Sr2ZrPbO6 in I4/m / PBEsol (remark: without LO-TO splitting) / highest optical phonon frequency at Γ: 732 cm^-1
Cd3SnSeTe3 in R3m / MACE-MPA-0 (machine-learned potential) (remark: without LO-TO splitting) / highest optical phonon frequency at Γ: 128 cm^-1
Cs3ReO4 in Imm2, no. 44 / MACE-MPA-0+D3(BJ) (machine-learned potential) (remark: without LO-TO splitting) / highest optical phonon frequency at Γ: 798 cm^-1
Nb2Ni in Fmmm / PET-OMat-S (machine-learned potential) (remark: without LO-TO splitting) / highest optical phonon frequency at Γ: 220 cm^-1